Computed values

TaNbN [P31m, No. 157] | PBEsol (remark: metallic, and in good metals electrons carry most of the heat) | mean sound velocity (Debye average) 3.90 km/s | highest acoustic velocity v_max over all propagation directions 6.71 km/s | lowest elastic wave velocity along any direction 3.22 km/s | acoustic impedance Z (polycrystal) 77.1 MRayl | minimum lattice thermal conductivity at 300 K (Cahill model) 1.13 W/(m·K)
Ba2Ag2PdS4 [C2/m, No. 12] | r²SCAN+rVV10 | V/N 28.5 Å³ per atom
NaVF3 [R3c, No. 161] | r²SCAN+U | V/N 12.6 Å³ per atom
CaSi2 [I41/amd] | r2SCAN | formation enthalpy -0.40 eV per atom; vs measured: CaSi2 (R-3m): formation enthalpy = -151.04 kJ/mol
USiB [P6_3/mmc, No. 194], without spin polarization | r2SCAN | formation enthalpy -0.33 eV per atom
WMnB [P-62m, No. 189] | r2SCAN | total magnetic moment per atom 0.11 μB/atom
Ti3BeC [Pm-3m] | r2SCAN | density ρ 3.95 g/cc | energy above the convex hull of competing phases 119 meV per atom | E_coh per atom 5.50 eV per atom | density of states at the Fermi level 0.55 per eV per atom
Na6Si2O7 [P1] | r2SCAN | density ρ 2.66 g/cc | energy above the convex hull of competing phases 36 meV per atom